Ag3NpO4 in Fmmm by HSE -> net magnetic moment μ 0.25 Bohr magnetons per atom